Simulation summary

Task: estimate the SCAN result for zinc blende boron antimonide.
Answer: calculated bandgap 0.9 eV

Task: estimate the DFT-r2SCAN result for ordered Mg₀.₇₅Cd₀.₂₅O (P4̄3m, cubic).
Answer: me* 0.31 m_0

Q: What does PBE+D3(BJ) give for a (010) slab of As₄Ca₄GaLi (Cm, monoclinic) (6.4 Å film)?
A: The E_vac − E_CBM is 3.2 eV.

Task: estimate the RPBE result for Si₆VW₂ (Fmmm, orthorhombic) (remark: doubtful: it includes the strain energy of another functional's geometry).
Answer: enthalpy of formation -0.3 eV per atom

Q: What does DFT-PBE give for a (112̄0) slab of CuIr (P6̄m2, hexagonal) (4.0 Å film)?
A: The N(E) within ~0.2 eV of EF is 1.096 states/eV per atom.

Task: estimate the DFT-PBEsol result for Ag(Mg) (site 1 of 7) in BaGaMg₁₄ (Amm2, orthorhombic) (1 in 28).
Answer: N(E) within ~0.4 eV of EF 0.439 states/eV per atom

Task: estimate the DFT (LDA) result for a (001) slab of Al₆Co (Immm, orthorhombic) (9.8 Å film).
Answer: electron work function 4.1 eV

Task: estimate the BLYP result for I substituting for Se in MnSe (C2/m) (under +2% of biaxial strain in the (11-20) plane, 1 in 18) (remark: doubtful).
Answer: net spin magnetization integrated over the cell 0.000 μ_B and maximum local spin moment 4.272 μ_B

Task: estimate the PBE+D3(BJ) result for BiI₂S₂Sb (Pmc2₁, orthorhombic).
Answer: volume 29 Å^3/atom

Task: estimate the DFT-PBEsol result for B1 rubidium fluoride.
Answer: a-axis lattice constant 5.610 angstrom
Experiment gives RbF (Fm-3m) a = 5.652 Å (fcc, 298 K).

Task: estimate the PET-OMAD-S+D3(BJ) (machine-learned potential) result for a (110) slab of chalcopyrite copper gallium diselenide (11.9 Å film).
Answer: surface formation energy 0.7 J/m²

Q: What does HSEsol give for a (101̄0) slab of ordered CuIn₀.₅Al₀.₅O₂ (P3̄m1, trigonal) (13.3 Å film)?
A: The calculated bandgap is 1.6 eV.

Q: What does revPBE+D3(BJ) give for a (001) slab of CrB-type calcium monosilicide (Cmcm, orthorhombic) (3.9 Å film)?
A: The calculated bandgap is 0.0 eV.

Task: estimate the PET-OMat-S (machine-learned potential) result for a (010) slab of Sc₂S₃ (scandium(III) sulfide) (C2/m, monoclinic) (5.5 Å film).
Answer: surface formation energy 0.5 J/m²

Q: What does DFT-PBE give for Zn(Ga) (site 1 of 3) in ordered In₀.₅Ga₀.₅P (P3m1, trigonal) (1 in 9) (remark: doubtful)?
A: The net spin magnetization integrated over the cell is 0.244 μ_B and the maximum local spin moment is 0.016 μ_B.

Task: estimate the DFT (LDA) result for P(C) in C (carbon) (Fd3̄m, cubic) (1 in 54).
Answer: a-axis lattice constant 3.571 angstrom, average bond length at the dopant site (4 nearest neighbors) 1.693 angstrom and ΔV/V (per-atom volumes) 2.830 %

Task: estimate the optB88-vdW result for ordered Hf₀.₅Zr₀.₅Ge₀.₅Si₁.₅N₄ (Pm, monoclinic) (remark: doubtful).
Answer: hole conductivity effective mass (directional harmonic mean) 1.446 m_0

Task: estimate the DFT-r2SCAN result for a (112̄0) slab of TiAl (titanium aluminide) (P6̄m2, hexagonal) (10.0 Å film) (remark: doubtful: it includes the strain energy of another functional's geometry).
Answer: surface formation energy 1.6 J/m²

Q: What does rev-vdW-DF2 give for PbGe2SeTe2 (P3m1)?
A: The calculated max. energy gap near EF is 0.730 eV and the calculated HOMO-LUMO gap is 0.730 eV.

Task: estimate the r2SCAN+D3(BJ)-ATM result for cubic mercury telluride (F4̄3m, cubic) (remark: doubtful).
Answer: longitudinal acoustic velocity (polycrystalline average) 2.745 km s⁻¹, polycrystalline transverse sound velocity 1.261 km s⁻¹ and Debye temperature from elastic constants 129.3 K
Experimentally, it has a longitudinal speed of sound of 2.76 km/s (298 K) and a Debye temperature of 144 K (sphalerite, 0 K).

Q: What does HSE06+D3(BJ) give for a (110) slab of chalcopyrite cadmium germanium arsenide (I4̄2d, tetragonal) (4.2 Å film)?
A: The calculated bandgap is 1.6 eV.
Measurements on bulk CdGeAs2 (chalcopyrite, I-42d) find a band gap of 0.54 eV.

Q: What does DFT-PBEsol give for a neutral Li interstitial in Mg4ZnO5 (R-3m) (40-atom cell, from the pure elements)?
A: The formation energy E_f is 3.4 eV.

Task: estimate the PBEsol+D3(BJ) result for Ca₂Cl₂P₂Sn (Pm, monoclinic) (remark: doubtful: it includes the strain energy of another functional's geometry).
Answer: enthalpy of formation -1.2 eV per atom

Task: estimate the PW91 result for ordered PbGe₀.₅Si₄.₅C₆ (P3m1, trigonal) (remark: doubtful: it includes the strain energy of another functional's geometry).
Answer: energy relative to the composition-weighted average of PbSi₃C₄ and GeSi₃C₄ in their P4̄3m forms 6.724 meV/atom

Q: What does HSE06@PBE give for the (010) surface of Ga3AlAs2P2 (Cm) (9.8 Å film)?
A: The calculated bandgap is 1.5 eV.

Task: estimate the BLYP result for the (101) surface of CuO (P42/mmc) (10.1 Å film).
Answer: N(E) within ~0.2 eV of EF 0.623 states/eV per atom

Task: estimate the PBE+D3 result for a (101̄0) slab of In (indium) (P6₃/mmc, hexagonal) (5.8 Å film).
Answer: N(E) within ~0.2 eV of EF 0.532 states/eV per atom

Q: What does rev-vdW-DF2 give for InSbSeTe₂ (R3m, rhombohedral)?
A: The enthalpy of formation is -0.3 eV per atom.

Task: estimate the MACE-MPA-0 (machine-learned potential) result for Hf3Zr2N5 (R-3m).
Answer: enthalpy of formation -1.8 eV per atom

Task: estimate the DFT-HSE06 result for v(S)⁰ (site 1 of 5) in S₅SeSn₃ (P3m1, trigonal) (36-atom cell).
Answer: calculated max. energy gap near EF 1.187 eV and calculated HOMO-LUMO gap 1.187 eV

Task: estimate the DFT-HSE06 result for MgIn2S4 (I41/amd).
Answer: calculated max. energy gap near EF 2.775 eV and calculated HOMO-LUMO gap 2.775 eV

Q: What does MACE-MPA-0+D3(BJ) (machine-learned potential) give for Liᵢ⁰ in epsilon-iron monosilicide (P2₁3, cubic) (32-atom cell, Si-rich)?
A: The formation energy E_f is 3.2 eV.